When unstrained Sn3Sb2 (phase not stated) is measured, the band gap is 0 eV (a metal, no gap). At the WC level, Sn3Sb2 (space group Pn-3m) (+2% biaxial strain in the (001) plane) shows a theoretical band gap of 0.00 eV.

At the GGA-PBEsol level, Nb7Co6 μ phase shows a unit-cell edge length a of 4.915 Å, a lattice parameter c of 25.76 Å, a crystallographic density Dx of 9.281 g/cm^3, a nearest-neighbor distance averaged over all atoms of 2.515 Å, a minimum distance from Nb to its nearest neighbors of 2.489 Å and a maximum distance from Nb to its first-shell neighbors of 3.122 Å.

At the PBE+D3(BJ) level, SbTaAs2Cl2 (space group P3m1) (under 2 GPa) shows a unit-cell edge length a of 3.430 Å, a lattice parameter c of 12.65 Å, a crystallographic density Dx of 6.745 g/cm^3, a nearest-neighbor distance averaged over all atoms of 2.673 Å, a minimum distance from Sb to its nearest neighbors of 2.717 Å and a maximum distance from Sb to its first-shell neighbors of 2.917 Å.

According to r2SCAN meta-GGA, ordered W0.5Mo0.5O3 (space group P4mm) has a cell volume per atom of 14.1 Å^3/atom.

According to TPSS, Ta3WC2N2 (space group Cm) ((100) in-plane biaxial strain of -1.2%) has a theoretical band gap of 0.00 eV.

At the GGA-PBEsol level, Co3NiCu4 (space group C2) ((100) in-plane biaxial strain of +1%) shows a density of electronic states g(E) within roughly 0.2 eV on either side of the Fermi level of 1.053 states/eV per atom, a spin polarisation near the Fermi level of -68.45 %, a largest local magnetic moment (spin contribution) of 1.593 μ_B, an elastic strain energy of 2.530 meV per atom and a mean in-plane normal stress in the tension-positive convention of 3.770 GPa.

According to GGA-PBEsol, Sr2CaGa3Sn3H3 (space group R3) (with the lattice vectors of Sr2CaGa3Ge3H3) has a lowest zone-centre optic mode frequency (negative when imaginary) of 72.36 cm⁻¹.

At the PET-OMat-S (machine-learned potential) level, Ti2CN (space group Pmm2) ((100) in-plane biaxial strain of +1.2%) shows a cell volume per atom of 10.5 Å^3/atom.